When Ti on the Al site next to Sc on the Al site (TiAl–ScAl) in wurtzite aluminum nitride (P6₃mc) (charge -1, spin 1, about Cs symmetry, nucleus: Ti with 4 N at 2.03 to 2.22 Å, part of the defect and with the most spin) is calculated with r²SCAN on HSE06 geometries (remark: not checked against measurements), the nuclear quadrupole coupling constant CQ of ⁴⁷Ti is 17.2 MHz.
We ran DD-PBE0 on HSE06 geometries on Cr on the Ti site (CrTi) in anatase titanium dioxide (I4₁/amd) (charge -1, spin 3/2, about D2d symmetry, nucleus: Ti with 6 O at 1.90 to 2.01 Å, 3.01 Å from the atom with the most spin, mean of 4 alike) (remark: not checked against measurements) and found that its nuclear quadrupole coupling constant CQ of ⁴⁷Ti is -6.52 MHz.
When Y on the Hf site next to Ti on the Hf site (YHf–TiHf) in monoclinic hafnium oxide (charge 0, spin 1/2, about C1 symmetry, nucleus: Ti with 6 O at 1.84 to 2.15 Å, part of the defect, 2.79 Å from the atom with the most spin) is calculated with DD-PBE0 on HSE06 geometries (remark: not checked against measurements; a lower, rearranged state exists), the nuclear quadrupole coupling constant CQ of ⁴⁷Ti is -16.1 MHz.